{"formula": "RuAl(110)/SiO2(0001) coincidence interface (α-quartz, O-terminated), S on Ru site", "case": "interfacial solute density of one atom per 1.26 nm², 10:6 surface cells in coincidence at 0°, SiO2 side strained by 1.1% and -1%", "xc": "RPBE", "remark": "the same calculation in r2SCAN missed its lab check; an idealized interface, with no sites tried inside the SiO2; the partner has distorted; the host has moments that may be an artifact; the interface was relaxed in a higher electronic state; the conductor would break within itself first; the fracture surfaces are metastable; the bare oxygen-rich face may have a lower form", "Δ(2γ_int) per solute atom in the Rice-Wang model, solute on the RuAl fracture surface (negative = embrittling) [eV]": 0.23}
{"formula": "OH-functionalized amorphous Ta2O5 (4.7 groups/nm²)", "case": "reaction O-TiCl3* + H2O → O-TiCl2(OH)* + HCl (co-reactant's ligand exchange; following O-H* + TiCl4 → O-TiCl3* + HCl; the grafted Ti is bonded to two O and one OH of the surface), lateral cell size 1.27 nm²", "xc": "transition-state theory on rev-vdW-DF2//r2SCAN+rVV10", "remark": "r2SCAN+rVV10 missed its lab check on barriers; a higher saddle may lie on the way; one patch of a glass that a learned potential made; the barrier may be largely the molecule's release from another site; the products lie above the transition state", "log10 of the reaction rate per free site (s⁻¹) from the gas phase at 1 Torr and 100 °C": 0.1, "log10 of the reaction rate per free site (s⁻¹) from the gas phase at 1 Torr and 200 °C": 0.5, "log10 of the reaction rate per free site (s⁻¹) from the gas phase at 1 Torr and 300 °C": 0.8, "log10 of the reaction rate per free site (s⁻¹) from the gas phase at 1 Torr and 400 °C": 1.1, "log_10 k(100 °C) for barrier crossing by the adsorbed reactant (k in s⁻¹)": 0.5, "log_10 k(200 °C) for barrier crossing by the adsorbed reactant (k in s⁻¹)": 3.0}
{"formula": "lone Ru atom adsorbed on Au(111) with both in-plane lattice constants expanded by 1.5%", "xc": "RPBE", "remark": "not checked against measurements", "activation energy for adatom hopping along the easiest direction [eV]": 0.088, "exchange diffusion barrier with a surface atom [eV]": 0.376}
{"formula": "Si2H6 on hydroxylated monoclinic HfO2(001) with 7.6 bridging OH per nm²", "case": "undissociated, 0.95 molecules/nm²", "xc": "RPBE-D3//r2SCAN+rVV10", "remark": "not checked against measurements", "adsorption energy E_ads (negative = exothermic) [eV]": -0.45}
{"formula": "F-43m CdTe host with arsenic incorporated at 6.25% of the tellurium lattice positions (9.0×10²⁰ cm⁻³)", "case": "neutral dopants in a periodic supercell, lattice constants fixed at the undoped r2SCAN+rVV10 values, without SOC", "xc": "DFT-r2SCAN", "remark": "not checked against measurements", "doping-induced valence band edge shift (aligned at the host cores) [eV]": 0.119, "Bloch spectral weight of the VB edge [%]": 94, "atom-projected weight of As at the valence band edge EV [%]": 8.2, "CBM energy of the doped crystal relative to the pristine CBM, after alignment at the host cores [eV]": 0.024, "unfolded weight at the conduction band edge Ec [%]": 100, "As character of the CBM [%]": 3.0}
{"formula": "silicon (Si)", "sg": "Fd-3m, no. 227", "case": "substitutional Ir on the Si site at the 30° Shockley partial dislocation, Burgers vector 1/6⟨112⟩, line along ⟨110⟩, glide plane (111), core structure: glide set, with its core atoms paired along the line, one defect per 15.4 Å of line", "xc": "HSE06 on r2SCAN geometries", "remark": "not checked against measurements", "stable q (core site, EF − EV = Eg/2) [e]": -1, "lowest-formation-energy charge state in the bulk crystal, EF at midgap [e]": 1, "core-site defect level (+1/0) above bulk Ev [eV]": 0.27, "core-site defect level (0/-1) above bulk Ev [eV]": 0.33, "charge transition level ε(+1/0) in the bulk, relative to the VBM [eV]": 0.61, "charge transition level ε(0/-1) in the bulk, relative to the VBM [eV]": 0.93}
{"formula": "CHCHCHC* + O* → CCHCHC* + OH* on Pt(111)", "xc": "harmonic transition-state theory on rev-vdW-DF2", "remark": "this method missed its lab check on barriers", "base-10 logarithm of the per-site forward rate constant in s⁻¹ at 200 °C and unit coverages": -0.1, "base-10 logarithm of the per-site forward rate constant in s⁻¹ at 300 °C and unit coverages": 2.2, "base-10 logarithm of the per-site forward rate constant in s⁻¹ at 400 °C and unit coverages": 3.8, "log10(k_rev/s⁻¹) at 300 °C, per site at unit coverages": 0.9}
{"formula": "CCCHC(C)O(ads) → CHCC(ads) + CCO(ads) on η2-phase CuAl(001), Al/Cu-terminated, Miller indices referred to axes b < c < a", "xc": "harmonic transition-state theory on optB88-vdW//rev-vdW-DF2", "remark": "the same calculation in rev-vdW-DF2 missed its lab check on barriers; a much lower path may exist", "log10(k_rev/s⁻¹) at 300 °C, per site at unit coverages": 6.5}
{"formula": "bare α-Al2O3(0001) slab", "case": "band of the symmetric N-C stretch of CH3 bonded to N (the lower in wavenumber of 2 such; one mode per cell) at the reacting site after the step SiMe2(NMe2)2 → SiMe2(NMe2)* + NMe2*, A_cell = 1.4 nm²", "xc": "DFT-PBEsol", "remark": "other bonds also changed, which the equation doesn't show; the product may have lower forms", "mean bond length ⟨r⟩ of the stretching bonds [angstrom]": 1.485}
{"formula": "AlCTa2", "sg": "P63/mmc, no. 194", "case": "F interstitial defect, p(F2) = 1 bar, compound formation neglected", "xc": "r2SCAN+rVV10 on rescaled r2SCAN geometries", "remark": "not checked against measurements; beyond the dilute limit, so only a formal value", "log10 of the equilibrium concentration of dissolved F in atoms per host atom at 100 °C": 28.7, "log10 of the equilibrium concentration of dissolved F in atoms per host atom at 400 °C": 13.9, "log10 of the equilibrium concentration of dissolved F in atoms per host atom at 800 °C": 7.2}
{"formula": "an α-In2Se3-type monolayer of Al2Se2Te (Se-Al-Te-Al-Se from the bottom)", "case": "in a form with sixfold metals and the middle anion centred (AbCaB), on its own relaxed lattice", "xc": "DFT-r2SCAN", "remark": "not checked against measurements", "total-energy difference E − E(polar) [meV per 5-atom cell]": 88.34}
{"formula": "2×1 reconstruction of the clean Ge(001) surface", "case": "reaction AlCl3(g) → AlCl2* + Cl* (dissociative adsorption; the two halves go to the two atoms of one dimer) at whichever two nearby dimer atoms give the lowest path (bare Ge and bare Ge), lateral cell area of 2.56 nm²", "xc": "rev-vdW-DF2//r2SCAN+rVV10", "remark": "not checked against measurements", "E_ads before reaction (negative = bound) [eV]": -1.53, "E_rxn (product vs. separated reactants) [eV]": -1.04, "reaction energy relative to the separated reactants, product at the best site found [eV]": -1.11}
{"formula": "iridium monosilicide (IrSi)", "sg": "Pnma, no. 62", "case": "fluorine trapped by the iridium vacancy, F adjacent to 1 Si and 1 Ir, including the cost of creating the Ir vacancy, relative to gas-phase F2 and pure iridium", "xc": "r2SCAN+rVV10 on rescaled r2SCAN geometries", "remark": "not checked against measurements", "dissolution energy neglecting zero-point vibrations [eV]": -0.07, "solution energy E_sol with r²SCAN ZPE [eV]": -0.04}
{"formula": "P-4m2 Si3Ge with 2.5×10²⁰ N atoms/cm³ occupying 2.08% of the Ge positions", "case": "long-range-ordered alloy, q = 0 dopant with periodic images, r2SCAN lattice of the undoped host, site point group m, no SOC", "xc": "DFT-r2SCAN", "remark": "not checked against measurements; another form is close in energy, and other methods may prefer it", "M_tot per dopant [Bohr magnetons]": 1, "N magnetic moment [Bohr magnetons]": 0.05, "magnetic moment on the atoms neighboring N [Bohr magnetons]": 0.23}
{"formula": "amorphous mixed oxide of indium, gallium and zinc in the atomic proportions 1:3:2", "case": "O atom (bonded to 1 Ga and 2 Zn; to 1 Ga and 3 Zn without the defect; 2.16 Å from the defect) at interstitial H (charge -1; as a hydroxyl; nearest metals Zn at 2.4 Å, Zn at 2.4 Å, Zn at 2.4 Å, Ga at 2.6 Å and In at 2.7 Å)", "xc": "DFT-r2SCAN", "remark": "such values missed their lab check; a learned potential made the glass; metals trap two of the electrons, and in HSE06 such forms are almost never as stable as charge +1; includes a lasting rearrangement of the glass", "oxygen-17 quadrupolar coupling C_Q [MHz]": 4.37, "electric-field-gradient (EFG) asymmetry η": 0.73}
{"formula": "Na substituting for W in amorphous Ni55W45", "case": "mean across local environments, one per site", "xc": "DFT-r2SCAN", "remark": "not checked against measurements; a learned potential made the glass; only 1 site gave a value", "site-substitution energy against elemental bulk Na and W [eV]": 2.65}